Benchmark for Pb2FeWO6 (Fm-3m)

Lattice constant a. Calculations give 7.972 Å with DFT-r2SCAN. Experiment gives 8.05 Å.